Calculated properties

Crystal & Space group & Theory & Remark & Formation energy [eV per atom] & measured \\
\hline
Fe$_4$Co & Fmmm, #69 & r²SCAN & - & -0.07 & - \\
ZrTe2S & P21/m & LAK & doubtful: it includes the strain energy of another functional's geometry & -0.86 & - \\
LaY$_2$Cu & P4/mmm, #123 & GGA-PBEsol & - & -0.08 & - \\
Zr$_2$VGe$_6$ & C222, #21 & GGA-PBEsol & - & -0.48 & - \\
ThNiPb & F$\bar{4}$3m, #216 & HSE & doubtful: it includes the strain energy of another functional's geometry & -0.65 & - \\
Al$_2$Te$_3$ & I4$_1$md, #109 & PET-OMat-S (machine-learned potential) & - & -0.44 & Al2Te3 (phase not stated): formation enthalpy = -78 kcal/mol (298 K, combustion microbomb calorimetry) \\
CaY$_6$Se$_8$ & Fm$\bar{3}$m, #225 & r²SCAN+SOC & - & -2.15 & - \\
InGa$_5$Al$_2$N$_4$P$_4$ & P1, #1 & LDA & doubtful: it includes the strain energy of another functional's geometry & -0.48 & - \\
PdNiPtSi$_2$ & Pmc2$_1$, #26 & mBEEF & - & -0.53 & - \\
Pb2Cl5F & I4mm & PET-MAD-S 1.6 (machine-learned potential) & - & -1.18 & - \\
ZrVMoGa$_4$ & I$\bar{4}$m2, #119 & r²SCAN & - & -0.42 & - \\
Ba2Cu2Cd2S5 & C2/m & BEEF-vdW & doubtful: it includes the strain energy of another functional's geometry & -1.12 & - \\